- HfxZr1−xS3 (x = 0.233) (P21/m, No. 11), randomly mixed alloy: DFT-HSE06 theoretical band gap Eg 1.97 eV
- GdVxAl1−xO3 (x = 0.5) (Pnma, No. 62), randomly mixed alloy: DFT-HSE06 theoretical band gap Eg 2.67 eV
- SrPtIn6 (P4/mmm, No. 123): DFT-r2SCAN theoretical band gap Eg 0.00 eV
- Li0.5Ag0.5TaO3 (R3c), random alloy: DFT-HSE06 theoretical band gap Eg 3.92 eV
- BxIr1−xAs (x = 0.933) (F-43m, No. 216), randomly mixed alloy: DFT-HSE06 theoretical band gap Eg 0.49 eV
- BaxCa1−xMoO4 (x = 0.25) (I41/a, No. 88), randomly mixed alloy: DFT-HSE06 theoretical band gap Eg 5.04 eV
- Ba2NiO4 (I4/mmm, No. 139): r2SCAN+U theoretical band gap Eg 0.00 eV
- In2RuI8 (C2/m): r2SCAN+rVV10 theoretical band gap Eg 1.14 eV
- FexZn1−xTa2O6 (x = 0.5) (P42/mnm, No. 136), randomly mixed alloy: DFT-HSE06 theoretical band gap Eg 2.64 eV
- CuAlxSc1−xO2 (x = 0.367) (R-3m, No. 166), randomly mixed alloy: DFT-HSE06 theoretical band gap Eg 3.54 eV
- Bi2S2.688Se0.312 (Pnma, No. 62), randomly mixed alloy: DFT-HSE06 theoretical band gap Eg 1.90 eV
- Ca(VxAl1−x)2O4 (x = 0.625) (Pnma, No. 62), randomly mixed alloy: DFT-HSE06 theoretical band gap Eg 2.83 eV
- HgS0.381Te0.619 (P3221), random alloy: DFT-HSE06 theoretical band gap Eg 1.34 eV
- TiTaO4 (Cmmm, No. 65): DFT-r2SCAN theoretical band gap Eg 0.00 eV
- Bi2Fe3AlO9 (Pbam, No. 55), randomly mixed alloy: DFT-HSE06 theoretical band gap Eg 3.58 eV
- VxSn1−xO2 (x = 0.125) (Cmmm, No. 65), randomly mixed alloy: DFT-HSE06 (remark: The cell didn't keep the structure that is given, since the atoms of one kind of site moved 0.13 Å together, so its values are those of a distorted form) theoretical band gap Eg 2.80 eV
- ZnSn0.125Si0.875P2 (I-42d), random alloy: DFT-HSE06 theoretical band gap Eg 1.95 eV
- (GaxLu1−x)2O3 (x = 0.979) (C2/m, No. 12), randomly mixed alloy: DFT-HSE06 theoretical band gap Eg 4.18 eV
- GeSeS (Fdd2, No. 43), randomly mixed alloy: DFT-HSE06 theoretical band gap Eg 2.77 eV
- half-Heusler MgNiBi (F-43m): DFT-r2SCAN theoretical band gap Eg 0.00 eV
- AlSb1−xAsx (x = 0.109) (F-43m, No. 216), randomly mixed alloy: DFT-HSE06 theoretical band gap Eg 1.74 eV
- YPt3P (P4mm): DFT-r2SCAN theoretical band gap Eg 0.00 eV
- Al4C1.875Si1.125 (P1, No. 1), randomly mixed alloy: DFT-HSE06 (remark: The cell didn't keep the structure that is given, since its atoms moved up to 1.7 Å from their sites and it was strained by 4%, so its values are those of a distorted form) theoretical band gap Eg 0.51 eV
- Sn0.619Mo0.381S2 (P-3m1), random alloy: DFT-HSE06 theoretical band gap Eg 0.84 eV
- SrxBa1−xO2 (x = 0.114) (I4/mmm, No. 139), randomly mixed alloy: DFT-HSE06 theoretical band gap Eg 3.93 eV
- Ca0.75Sr0.25SnO3 (Pnma), random alloy: DFT-HSE06 theoretical band gap Eg 3.98 eV
- MoSi2-type Ti2Pd (I4/mmm): DFT-r2SCAN theoretical band gap Eg 0.00 eV
- Ge0.927C0.073 (Fd-3m), random alloy: DFT-HSE06 theoretical band gap Eg 0.12 eV
- Ca4Bi0.467Sb1.533O (I4/mmm, No. 139), randomly mixed alloy: DFT-HSE06 theoretical band gap Eg 1.51 eV
- Sr2GeO4 (Pna21, No. 33): DFT-r2SCAN theoretical band gap Eg 4.45 eV
- Zn0.625Mg0.375Al2O4 (Fd-3m), random alloy: DFT-HSE06 theoretical band gap Eg 6.34 eV
- GdTixAl1−xO3 (x = 0.875) (Pnma, No. 62), randomly mixed alloy: DFT-HSE06 theoretical band gap Eg 2.11 eV